DFT results

wurtzite-structure GaN containing 4.17 at.% calcium and 4.17 at.% hafnium relative to total cations, stress-free, Ga₄₄Ca₂Hf₂N₄₈ SQS supercell, one configuration | PBEsol (remark: not checked against measurements) | static dielectric constant perpendicular to c at fixed strain 10.45 | εzz (static, z ∥ c) at constant strain 11.90
Ga-doped wurtzite Al₀.₇₅Sc₀.₂₅N with Ga on 16.7% of cation sites, (0001)-oriented film at +1% biaxial strain, single Al₂₈Sc₁₂Ga₈N₄₈ special quasirandom structure | r2SCAN+rVV10 (remark: not checked against measurements) | static dielectric constant perpendicular to c at fixed strain 9.50 | εzz (static, z ∥ c) at constant strain 12.59
wurtzite-structure GaN containing 8.33 at.% calcium and 8.33 at.% silicon relative to total cations, stress-free, Ga₄₀Ca₄Si₄N₄₈ SQS supercell, one configuration | r2SCAN+rVV10 (remark: not checked against measurements) | static dielectric constant perpendicular to c at fixed strain 10.08 | εzz (static, z ∥ c) at constant strain 11.01
wurtzite-structure GaN containing 12.5 at.% calcium and 12.5 at.% hafnium relative to total cations, stress-free, Ga₃₆Ca₆Hf₆N₄₈ SQS supercell, one configuration | r2SCAN+rVV10 (remark: not checked against measurements) | static dielectric constant perpendicular to c at fixed strain 10.69 | εzz (static, z ∥ c) at constant strain 12.58
wurtzite-structure GaN containing 4.17 at.% lithium and 8.33 at.% hafnium relative to total cations, stress-free, Ga₄₂Hf₄Li₂N₄₈ SQS supercell, one configuration | r²SCAN (remark: not checked against measurements) | static dielectric constant perpendicular to c at fixed strain 10.04 | εzz (static, z ∥ c) at constant strain 11.47
Sr-doped wurtzite ZnO with Sr on 25% of cation sites, stress-free, Zn₃₆Sr₁₂O₄₈ SQS supercell, one configuration | LDA (remark: not checked against measurements) | static dielectric constant perpendicular to c at fixed strain 9.88 | εzz (static, z ∥ c) at constant strain 11.22
wurtzite-structure ZnO containing 16.7 at.% lithium and 16.7 at.% scandium relative to total cations, stress-free, Zn₃₂Li₈Sc₈O₄₈ SQS supercell, one configuration | r²SCAN (remark: not checked against measurements) | static dielectric constant perpendicular to c at fixed strain 9.09 | εzz (static, z ∥ c) at constant strain 13.80
Dy-doped wurtzite GaN with Dy on 4.17% of cation sites, stress-free, Ga₄₆Dy₂N₄₈ SQS supercell, one configuration | r2SCAN+rVV10 (remark: not checked against measurements) | static dielectric constant perpendicular to c at fixed strain 9.82 | εzz (static, z ∥ c) at constant strain 10.92